Sc$_2$FePt (Fm$\bar{3}$m, No. 225), neutral missing Sc atom ($\mathrm{v_{Sc}}$), relative to the pure elements, supercell of 32 atoms by HSE (remark: doubtful: it includes the strain energy of another functional's geometry) → E$_{form}$ 4.40 eV
CrFeCoGa (F$\bar{4}$3m, No. 216) by GGA-PBEsol → cell volume per atom 11.2 Å³ per atom
Co$_2$Pt$_2$Cu$_3$ (R3m, No. 160) by r²SCAN → electronic DOS in a window of about ±0.4 eV centered on the Fermi energy 0.643 states/eV per atom, spin polarization ratio near the Fermi energy -49.30 %, largest on-site spin moment 2.085 μ_B
HfTaVC$_2$ (11$\bar{2}$0) (R3m, No. 160), d$_{slab}$ = 6.2 Å by HSE → work function 3.30 eV
Ti$_4$Co$_3$ (0001) (P6$_3$/m, No. 176), d$_{slab}$ = 4.2 Å by GGA-PBEsol → computed E$_g$ 0.00 eV
LaPdPb (10$\bar{1}$0) (P$\bar{6}$2m, No. 189), d$_{slab}$ = 20.1 Å by HSE (remark: doubtful: it includes the strain energy of another functional's geometry) → surface formation energy 1.03 J/m²
MgTi2Nb (P4/mmm), (110) surface, 11.7 Å film by r²SCAN+SOC → electronic DOS in a window of about ±0.2 eV centered on the Fermi energy 1.308 states/eV per atom
InAlP2 (Pmm2), neutral Al vacancy (site 3 of 3), 24-atom cell, from the pure elements by GGA-PBEsol → E$_{form}$ 4.82 eV
3R-InSe, Al on the Se site ($\mathrm{Al_{Se}}$) (site 2 of 2), 1-in-14 replacement by r²SCAN+rVV10 → computed HOMO-LUMO gap 0.000 eV
MgY$_4$Ga$_3$ (P4/mmm, No. 123), Cd on the Mg site ($\mathrm{Cd_{Mg}}$), 1-in-4 replacement by GGA-PBEsol → electronic DOS in a window of about ±0.4 eV centered on the Fermi energy 0.556 states/eV per atom
Hf2Si (P-62m), (10-10) surface, 18.8 Å film by SevenNet-l3i5 (machine-learned potential) → surface formation energy 1.65 J/m²
RbCl2F (P4/mmm) by vdW-DF3-opt1 → electron band mass 0.57 m0